crystal, theory, remark, reaction energy (each species adsorbed separately) [eV]
CHCHO + O → CHCO + OH reaction with all species adsorbed on Rh(100), r2SCAN+rVV10//rev-vdW-DF2, not checked against measurements, -0.06